First-principles data

With B2GP-PLYP-D3(BJ)//ωB97X-D3(BJ), we obtain for the gas-phase dissociative ionization e⁻ + ZrF3(NMe2) → ZrF3 + NMe2⁺ + 2 e⁻ (remark: not checked against measurements; a ground state's spin is unsure; the ion is taken intact, though it has a lower isomer) a thermochemical threshold energy at 0 K of 12.77 eV. With ωB97M-V//ωB97X-D3(BJ), we obtain for the gas-phase dissociative electron attachment e⁻ + AlH(NMe2)2 → AlH(NMe2)⁻ + NMe2 (remark: not checked against measurements) a thermochemical threshold energy at 0 K of 2.85 eV. With ωB97M-V//ωB97X-D3(BJ), we obtain for the gas-phase reaction e + AlBrI₂ → AlBrI + I⁺ + 2e (remark: not checked against measurements) a thermochemical threshold energy at 0 K of 13.66 eV. Calculations on the gas-phase dissociative ionization e⁻ + W(CO)4(PF3) → W(CO)3(PF3) + CO⁺ + 2 e⁻ with ωB97M-V//ωB97X-D3(BJ) (remark: not checked against measurements) yield a thermochemical threshold energy at 0 K of 16.08 eV. Calculations on the gas-phase electron-impact dissociative ionization e + AuCl(NH₃) → Au(NH₃)⁺ + Cl + 2e with CCSD(T)//ωB97X-D3(BJ) (remark: not checked against measurements) yield a thermochemical threshold energy at 0 K of 11.16 eV. With B2GP-PLYP-D3(BJ)//ωB97X-D3(BJ), we obtain for the gas-phase dissociative ionization e⁻ + InMe3(C2H4) → InMe3⁺ + C2H4 + 2 e⁻ (remark: not checked against measurements) a thermochemical threshold energy at 0 K of 8.24 eV. Calculations on the gas-phase dissociative electron attachment e⁻ + Mo(CO)3(CNMe) → Mo(CO)3⁻ + CNMe (CNMe: methyl isocyanide) with ωB97M-V//ωB97X-D3(BJ) (remark: not checked against measurements) yield a thermochemical threshold energy at 0 K of 0.58 eV. With PBE0-D3(BJ)//ωB97X-D3(BJ), we obtain for the electron-induced heterolysis B(GeH₃)Cl₂ → BCl₂⁺ + GeH₃⁻ in the gas phase (remark: not checked against measurements) a thermochemical threshold energy at 0 K of 9.24 eV. Calculations on the gas-phase reaction e + GeOI₂ → GeI₂ + O⁺ + 2e with r2SCAN-D4//ωB97X-D3(BJ) (remark: not checked against measurements) yield a thermochemical threshold energy at 0 K of 17.37 eV. With r2SCAN-D4//ωB97X-D3(BJ), we obtain for the gas-phase dissociative ionization e⁻ + Mo(NtBu)Cl2 → MoCl2 + NtBu⁺ (rearranged) + 2 e⁻ (remark: not checked against measurements) a thermochemical threshold energy at 0 K of 10.76 eV. Calculations on the gas-phase reaction e + BF(NH₂) → B(NH₂) + F⁺ + 2e with B2GP-PLYP-D3(BJ)//ωB97X-D3(BJ) (remark: not checked against measurements) yield a thermochemical threshold energy at 0 K of 23.01 eV. Calculations on the gas-phase dissociative electron attachment e⁻ + Ru(allyl)I → Ru(allyl) + I⁻ with ωB97M-V//ωB97X-D3(BJ) (remark: not checked against measurements) yield a thermochemical threshold energy at 0 K of -0.04 eV. Calculations on the gas-phase dissociative electron attachment e⁻ + Ta(NtBu)Br3 → Ta(NtBu)Br2⁻ + Br with r2SCAN-D4//ωB97X-D3(BJ) (remark: not checked against measurements; a ground state's spin is unsure) yield a thermochemical threshold energy at 0 K of 2.89 eV. Calculations on the V(O)H₂ + H⁻ channel of DEA to gaseous V(O)H₃ with r2SCAN-D4//ωB97X-D3(BJ) (remark: not checked against measurements) yield a thermochemical threshold energy at 0 K of 1.58 eV. With ωB97M-V//ωB97X-D3(BJ), we obtain for the WCl₄ + H⁻ channel of DEA to gaseous WHCl₄ (remark: not checked against measurements) a thermochemical threshold energy at 0 K of 1.06 eV. Calculations on the gas-phase dissociative electron attachment e⁻ + WO2(OMe) → WO(OMe) + O⁻ with ωB97M-V//ωB97X-D3(BJ) (remark: not checked against measurements) yield a thermochemical threshold energy at 0 K of 5.67 eV.